At the r2SCAN+rVV10 level, a tetragonal MgGeAs2(110)/tetragonal CdSnP2(110) junction (remark: not checked against measurements) shows a valence offset (film less substrate) of -0.02 eV and a conduction offset (film less substrate) of 0.37 eV. At the r2SCAN+rVV10 level, F-43m AgI(110) on P-4m2 HgCdTe2(100) [zincblende (110)], fit 2 (remark: not checked against measurements) shows a valence offset (film less substrate) of -0.37 eV and a conduction offset (film less substrate) of 1.13 eV. At the HSE level, a tetragonal CdSnAs2(100)/tetragonal MgGeAs2(001) junction (remark: not checked against measurements) shows a valence offset (film less substrate) of 0.21 eV and a conduction offset (film less substrate) of -1.13 eV. At the r2SCAN+rVV10 with HSE06 band edges level, a monoclinic InGa3N4(010) [wurtzite (11-20)]/tetragonal Ga2AsP(001) [zincblende (100)] junction shows a valence offset (film less substrate) of -0.77 eV and a conduction offset (film less substrate) of -0.34 eV. At the r2SCAN+rVV10 with HSE06 band edges level, an orthorhombic YScO3(110)/hexagonal BaNiO3(10-10) junction shows a valence offset (film less substrate) of 0.22 eV and a conduction offset (film less substrate) of 3.33 eV. According to r2SCAN+rVV10 with HSE06 band edges, a cubic LiAlGe(110)/hexagonal Ba4Ta2O9(10-10) junction has a valence offset (film less substrate) of 3.38 eV and a conduction offset (film less substrate) of -1.89 eV. According to r2SCAN+rVV10 with HSE06 band edges, a cubic ZnS(110)/orthorhombic InGaN2(100) [wurtzite (11-20)] junction has a valence offset (film less substrate) of -0.29 eV and a conduction offset (film less substrate) of 1.52 eV. According to r2SCAN+rVV10 with HSE06 band edges, a cubic Cu3NbSe4(110)/cubic CdS(110) junction has a valence offset (film less substrate) of 1.22 eV and a conduction offset (film less substrate) of 1.26 eV. At the r2SCAN+rVV10 with HSE06 band edges level, F-43m BAs(110) on Fdd2 Sr3P4(100) shows a valence offset (film less substrate) of 0.14 eV and a conduction offset (film less substrate) of 0.39 eV. According to r2SCAN+rVV10 with HSE06 band edges, I-42d CdSnAs2(101) on I-42d ZnSnAs2(101), fit 2 (remark: not checked against measurements) has a valence offset (film less substrate) of 0.01 eV and a conduction offset (film less substrate) of -0.44 eV. At the r2SCAN+rVV10 with HSE06 band edges level, a trigonal MgBe2N2(0001)/hexagonal WSe2(0001) junction shows a valence offset (film less substrate) of 0.16 eV and a conduction offset (film less substrate) of 4.17 eV. According to HSE, a cubic AlSb(110)/cubic CdSe(110) junction has a valence offset (film less substrate) of 1.29 eV.